First-principles data

- TiHf2ScN5 in No. 8: DFT (PBEsol) ΔEf -1.7 eV atom⁻¹
- Li2NpN2 in P-3m1: DFT (r2SCAN) density 7.93 g/cc, cohesive energy 4.52 eV atom⁻¹